DFT results

Task: estimate the PBEsol ΔSCF on r2SCAN+rVV10 geometries result for a surface W atom (bonded to 10 W, and to Al of the adsorbate; level with the adsorbate-free surface's top heavy atom) beside intact adsorbed AlCl3 on pristine tungsten (110) substrate (adsorbate coverage of 0.88 per nm²) (remark: its lab check passed, but had no case like this; at best metastable, as a reacted form is lower).
Answer: BE(W 4f7/2) relative to the Fermi edge with single-line experimental calibration 31.05 eV and W 4f7/2 core-level shift with respect to the substrate line -0.34 eV